- cubic Cs$_{2}$F$_{6}$NaNd (Fm$\bar{3}$m): HSE (remark: 4f levels left out) calculated smallest valence-to-conduction band separation at the same k-point 9.00 eV
- monoclinic Co$_{3}$S$_{4}$ (C2/m): r²SCAN effective mass of holes at 27° to the ab-plane normal 0.30 m₀, m*$_{h}$,b 0.35 m₀, hole mass 8° off [10$\bar{1}$] 0.44 m₀
- tetragonal NiRh$_{2}$Zn (P4/mmm): r²SCAN avg. Bader vol. (Ni) 10.4 Å3, avg. Bader vol. (Rh) 15.4 Å3, avg. Bader vol. (Zn) 10.0 Å3
- monoclinic K$_{3}$NpSb$_{2}$Te$_{6}$ (C2/m): r2SCAN+rVV10 spacing between the uppermost valence band and the next one of like spin 0.04 eV
- trigonal F$_{9}$K$_{3}$Na$_{2}$Zn (P$\bar{3}$m1): r²SCAN cell volume per atom 14.6 Å3/atom
- orthorhombic Ag$_{5}$Se$_{4}$Y (Immm): r²SCAN electron band mass 0.07 m₀
- orthorhombic AgSr$_{2}$Zn$_{5}$ (Cmcm): r²SCAN spectral extent of optical hyperbolicity 0.00 eV, mean interband ε″ (800–2500 nm) 54
- FrSr2Nb3O10 (P4/mmm): r²SCAN r2SCAN band gap without spin-orbit coupling 1.96 eV
- tetragonal Pd$_{5}$Pt$_{4}$Sc$_{4}$ (I4/m): r²SCAN ρλ figure of merit along the worst transport axis 21.4 ×10⁻¹⁶ Ω m²
- rhombohedral CsI$_{8}$In$_{2}$Rb (R$\bar{3}$): r2SCAN+rVV10 shifted to the HSE06 gap refractive index in the long-wavelength limit 1.93, high-frequency dielectric constant 3.73, n at 589 nm 2.01, birefringence Δn at long wavelengths 0.028, refractive-index anisotropy at 589 nm 0.040, Abbe number (ν$_{d}$) 15
- hexagonal BaLaS$_{2}$ (P6$_{3}$/mmc): r2SCAN+rVV10 Ba 5d PDOS at E$_{F}$ (states/eV/Ba atom) 0.59, La 5d PDOS at E$_{F}$ (states/eV/La atom) 0.91, La 4f PDOS at E$_{F}$ (states/eV/La atom) 0.14, S 3p PDOS at E$_{F}$ (states/eV/S atom) 0.056
- triclinic C$_{11}$H$_{8}$N$_{2}$ (P$\bar{1}$): r2SCAN+rVV10 ⟨q$_{Bader}$⟩(C) 0.18 e, ⟨q$_{Bader}$⟩(H) 0.07 e, ⟨q$_{Bader}$⟩(N) -1.27 e